First-principles data

When the reaction Si3H8* → SiH3SiH2* + SiH3* on Si-terminated Mo3Si(110) precovered with 7.4 Br per nm² (1.35 nm² cell) is calculated with optB88-vdW//rev-vdW-DF2 (remark: not checked against measurements; it may split as it lands; the layer rearranges into a higher form than its reference, and a lower one may exist; an adsorbed state may be short-lived), the ΔEr (each adsorbed species calculated separately) is 0.93 eV.
We ran r²SCAN+rVV10//rev-vdW-DF2 on BHF2* → BF2* + H* on Pt(111) (remark: not checked against measurements) and found that its ΔEr (each adsorbed species calculated separately) is -1.57 eV.
When the reaction SiHOC(CH3)(CHC(CH3)(O))* → acac* + SiH* on Rh(100) (acac: acetylacetonate) is calculated with RPBE//rev-vdW-DF2 (remark: not checked against measurements), the ΔEr (each adsorbed species calculated separately) is -0.50 eV.
We ran rev-vdW-DF2//r²SCAN+rVV10 on the etch step (*Si)3Si• + IF5(g) → (*Si)3SiF + IF4(g) (the dangling bond taking F from IF5) on Si(111):H (1 H per top Si) (1.15 nm² surface cell) (remark: not checked against measurements; a state is metallic, and so sensitive to the k-mesh) and found that its reaction energy from separated reactants to adsorbed products is -2.72 eV and its E_des of the gaseous product is 0.80 eV.